Computed values

Crystal & System & Functional & Energy difference ΔE with respect to the unstrained lattice [meV/atom] & Half-trace of the in-plane stress tensor (compression negative) [GPa] \\
\hline
CdTe & (110) plane strained biaxially by +2%, remaining dimensions unchanged & DFT-LDA & 8.209 & 1.873 \\